Calculated properties

ScInS3 [Cmc21] was studied in r2SCAN+rVV10, without spin-orbit coupling, at 300 K, where its electron density-of-states effective mass equals 2.23 mₑ and its hole DOS mass equals 0.96 mₑ.
ordered Hf₀.₂Zr₀.₈C [#139] was studied in DFT (PBEsol), where its magnetic moment equals 0.00 μB/atom.
Within r2SCAN+rVV10, Y₄AsSe₃ [#139] is found to have an E_form of -2.03 eV/atom.
the Pd₄Au (110) surface [#71] was studied in r2SCAN meta-GGA, where its surface energy γ equals 1.41 J/m².
Within r2SCAN+U+rVV10, MgSeO₄ (magnesium selenate) [#63] is found to have an average volume per atom of 11.9 Å3/atom.
the TaGe (110) surface [#62] (slab: large) was studied in r2SCAN meta-GGA, where its r²SCAN ΔE_ads(O) equals -0.848 eV.
Within r2SCAN meta-GGA, Sc17SnB36 [R-3m] is found to have a magnetic moment of 0.00 μB/atom.
SrLa₃₁ [#221] was studied in r2SCAN meta-GGA, where its E_form equals 0.01 eV/atom.
Within RPBE, the (110) surface of Ca3Pd6Ga2 [Im-3m] is found to have a RPBE adsorption energy of O of -2.04 eV, an OH adsorption energy (RPBE) of -1.84 eV and a ΔE_O* − ΔE_OH* from RPBE of -0.20 eV.
Within RPBE, the Cu₂CdSnSe₃S (010) surface [#8] is found to have a RPBE adsorption energy of H of 0.40 eV.
YOS [#64] was studied in r2SCAN meta-GGA, where its theoretical smallest direct band-gap energy E_g,dir equals 2.40 eV.
CoCu₃Al₄ [#123] was studied in r2SCAN meta-GGA, where its spin polarization of the current (negative for minority spin) equals 0.00 %, its smallest principal value of the plasma frequency tensor equals 3.06 eV, its maximum plasma frequency over all directions equals 5.90 eV, its electron mean free path–resistivity product λρ_0 equals 17.4 10⁻¹⁶ Ω m², its resistivity × electron MFP, best axis equals 13.7 10⁻¹⁶ Ω m² and its (ρλ)_max (worst axis) equals 38.1 10⁻¹⁶ Ω m².